Compound & Space group & System & Method & Remark & Result & experiment \\
\hline
K₂CdSiSe₄ & I4̄ & under uniaxial strain of +1.5% in the [110] direction & PET-OMAD-S (machine-learned potential) & - & cell volume per atom 29.2 Å3/atom & - \\
GaInPSb & R3m & under uniaxial strain of -0.8% in the [0001] direction & rev-vdW-DF2 & - & cell volume per atom 28.0 Å3/atom & - \\
Ta₃VSe₈ & P3m1 & - & PBEsol & doubtful: it includes the strain energy of another functional's geometry & enthalpy of formation -0.80 eV/atom & - \\
Cd3SeTe2 & P3m1 & -1.2% uniaxial strain along [0001] & LDA & - & ΔE vs. the undeformed cell 0.861 meV per atom; uniaxial stress σ (positive in tension) -0.659 GPa & - \\
Si₃C₂Ge & I4̄m2 & under uniaxial strain of +1.6% in the [110] direction & PBEsol & - & DOS near E_F (about ±0.2 eV) 0.200 states/eV per atom & - \\
HfTa₃NbC₅ & I4mm & -1.5% isotropic strain within the (100) plane & BLYP & - & DOS near E_F (about ±0.2 eV) 0.307 states/eV per atom & - \\
In₃Ga₂P₅ & I4̄m2 & under uniaxial strain of +2.4% in the [100] direction & PET-MAD-S 1.6 (machine-learned potential) & - & ΔE vs. the undeformed cell 4.213 meV per atom; uniaxial stress σ (positive in tension) 2.386 GPa & - \\
HfNbO₄ & P4̄m2 & - & MACE-MPA-0 (machine-learned potential) & - & elastic stiffness constant C11 354.7 GPa; elastic stiffness constant C12 249.4 GPa; elastic stiffness constant C13 90.14 GPa; elastic stiffness constant C33 287.3 GPa; elastic stiffness constant C44 -53.30 GPa & - \\
PbZrSe₃ & P6₃/mmc & - & PBEsol & - & cell volume per atom 25.7 Å3/atom & - \\
hafnium disulphide & P6₃mc & - & GLLB-SC & - & calculated E_g 2.21 eV & HfS2 (C6): band gap = 1.96 eV (indirect) \\
InGaAlP₃ & Imm2 & - & PBE & - & static k value 12.7 & - \\
TaVC2 & P4/mmm & - & PET-OMat-S (machine-learned potential) & - & elastic stiffness constant C44 157.7 GPa; ν_VRH 0.238; longitudinal sound speed in the polycrystalline material 7.322 km s⁻¹; transverse sound velocity v_t of the polycrystalline aggregate 4.295 km s⁻¹; Debye temperature (elastic) 651.6 K & - \\